First-principles data

compound; system; method; remark; result
(0001)-oriented Ru with a (2×2) superstructure of hcp-bound O (one O per four surface Ru atoms); "reaction MoCl5 → MoCl4* + Cl* at a full inhibitor layer of aniline (bound by aniline → C6H6N* + ½ H2; 4.0 per nm²), less one molecule per cell,, 1.76 nm² cell"; r²SCAN+rVV10; -; "q_B(reacting Ru, TS) from Bader charge analysis 0.38 e; q_B(reacting O, TS) from Bader charge analysis -1.07 e; q_B(reacting Mo, TS) from Bader charge analysis 1.90 e; q_B(reacting Cl, TS) from Bader charge analysis -0.44 e"
β-Si3N4(0001) with 6.0 OH and 6.0 NH per nm², carrying the product of O-H* + Ru(EtCp)(NC4H4) → O-Ru(EtCp)* + pyrrole; reaction Ru(EtCp)* + H2 → RuH* + EtCpH, 1.50 nm² cell; r²SCAN+rVV10; "the saddle may be that of another motion; the slab has a lower form"; q_B(reacting Ru, TS) from Bader charge analysis 0.88 e
bare rhodium(111); "reaction Ru(EtCp)2 → Ru(EtCp)* + EtCp* (Ru(EtCp)2 = bis(ethylcyclopentadienyl)ruthenium) at a full inhibitor layer of aniline (bound by aniline → C6H6N* + ½ H2; 3.0 per nm²), 0.99 nm² cell"; r²SCAN+rVV10; "an unconfirmed saddle; r2SCAN+rVV10's magnetism here may be an artefact; the inhibitors move aside, over an unknown barrier"; q_B(reacting Ru, TS) from Bader charge analysis 0.69 e
amorphous Ta2O5 with 4.7 OH per nm², carrying the product of O-H* + Ru(acac)2(CO)2 → O-Ru(acac)(CO)2* + Hacac; reaction Ru(acac)(CO)2* + H2 → RuH(CO)2* + Hacac, 1.27 nm² cell; r²SCAN+rVV10; "one patch of a glass that a learned potential made; the precursor's own reaction is doubtful; the reference surface relaxed to a lower form; the slab has a lower form"; q_B(reacting Ru, TS) from Bader charge analysis 1.35 e
amorphous-like RuO2 layer on Ru(0001) with 3.8 surface OH per nm² (modelling Ru's native oxide); reaction HfCp(OMe)3 → Hf(C5H5)(OMe)2* + OMe* (HfCp(OMe)3 = (cyclopentadienyl)trimethoxohafnium), 1.57 nm² cell; r²SCAN+rVV10; "one patch of a glass that a learned potential made; the saddle may be that of another motion"; "q_B(reacting Ru, TS) from Bader charge analysis 1.35 e; q_B(reacting Hf, TS) from Bader charge analysis 2.52 e"
amorphous TiO2 (4.1 OH nm⁻²) after the ligand exchange O-H* + RuCp2 → O-Ru(C5H5)* + CpH; reaction Ru(C5H5)* + H2 → RuH* + CpH, 1.46 nm² cell; r²SCAN+rVV10; "one patch of a glass that a learned potential made; the reference surface relaxed to a lower form"; q_B(reacting Ru, TS) from Bader charge analysis 0.90 e
bare cobalt(0001); reaction Ru(chd)(CO)3 → Ru(chd)(CO)2* + CO* (Ru(chd)(CO)3 = tricarbonyl(1,3-cyclohexadiene)ruthenium), 0.84 nm² cell; r²SCAN+rVV10; a structure isn't fully relaxed; "q_B(reacting Ru, TS) from Bader charge analysis 0.61 e; q_B(reacting C, TS) from Bader charge analysis 0.55 e"
amorphous Al2O3 with 7.2 OH per nm², carrying the product of O-H* + Ru(acac)2(CO)2 → O-Ru(acac)(CO)2* + Hacac; reaction Ru(acac)(CO)2* + H2 → RuH(CO)2* + Hacac, 2.22 nm² cell; r²SCAN+rVV10; "one patch of a glass that a learned potential made; the slab has a lower form"; q_B(reacting Ru, TS) from Bader charge analysis 1.20 e